DFT results

* intermetallic BaAu2Al2 in No. 12, at 0.5 GPa: LDA (remark: doubtful: it includes the strain energy of another functional's geometry) enthalpy with the P4/nmm phase taken as zero 77.42 meV atom⁻¹